Simulation summary

## cubic silicon (Si) (Fd-3m), interstitial C at the 30° Shockley partial, Burgers vector 1/6⟨112⟩, line along ⟨110⟩, glide plane (111), core structure: glide set, with its core atoms paired along the line, one defect per 15.4 Å of line
HSE06 on r2SCAN geometries results
remark: the same calculation in r2SCAN missed its lab check
dislocation binding energy for a Fermi level 0.16 eV above the valence band maximum, positive if attractive: 1.42 eV
dislocation binding energy for a Fermi level 1.11 eV above the valence band maximum, positive if attractive: 1.49 eV

## cubic gallium(III) arsenide (GaAs) (F-43m), Ga vacancy at the Ga core of the 30° Shockley partial, Burgers vector 1/6⟨112⟩, line along ⟨110⟩, glide plane (111), core structure: glide set, with its core atoms paired along the line, one defect per 16.0 Å of line
HSE06 on r2SCAN geometries results
remark: the same calculation in r2SCAN missed its lab check in Si; includes the potential of a charged line, which depends on the cell
segregation energy from the bulk (charge state -2) to the dislocation core (charge state -1), Fermi level at mid-gap, sign chosen so that positive means attraction: 1.79 eV
defect–dislocation interaction energy at defect charge q = +1, with attraction counted as positive: 2.22 eV
defect–dislocation interaction energy at defect charge q = -1, with attraction counted as positive: 2.07 eV

## cubic molybdenum (Mo) (Im-3m), Mo vacancy at the 1/2⟨111⟩ screw dislocation, dislocation with b = 1/2⟨111⟩ lying along ⟨111⟩, defect–image distance 8.1 Å along the line
PBEsol results
remark: the same calculation in r2SCAN missed its lab check in other metals
dislocation binding energy E_b (E_b > 0 means attraction): 0.86 eV

## SiC (P63mc), Ti on Si's site at the Si core of the Frank partial of vacancy type, 4H polytype, Burgers vector 1/4[0001], line along ⟨11-20⟩, fault plane (0001), lowest core structure found, one defect per 12.3 Å of line
r2SCAN results
remark: this method missed its lab check in Si; the clean core has a lower form, which was corrected for
dislocation binding energy for a Fermi level 0.57 eV above the valence band maximum, positive if attractive: 1.21 eV
dislocation binding energy for a Fermi level 1.74 eV above the valence band maximum, positive if attractive: 1.12 eV

## cubic tungsten (W) (Im-3m), Sb on W's site at the 1/2⟨111⟩ edge dislocation, b = 1/2⟨111⟩, ξ ∥ ⟨112⟩, (110) glide plane, defect repeated periodically every 7.7 Å along the line
PBEsol results
remark: the same calculation in r2SCAN missed its lab check
dislocation binding energy E_b (E_b > 0 means attraction): 1.79 eV

## cubic copper (Cu) (Fm-3m), Al on Cu's site at the 1/2⟨110⟩ 60° dislocation, b = 1/2⟨110⟩, ξ ∥ ⟨110⟩, (111) glide plane, defect repeated periodically every 7.6 Å along the line
r2SCAN on PBEsol geometries results
remark: this method missed its lab check
dislocation binding energy E_b (E_b > 0 means attraction): 0.10 eV